Calculated properties

Within PBE0-D3(BJ)//ωB97X-D3(BJ), the gas-phase dissociative electron attachment e⁻ + SnHEt2 → SnHEt + C2H5⁻ (remark: not checked against measurements) is found to have a thermochemical threshold energy at 0 K of 1.93 eV.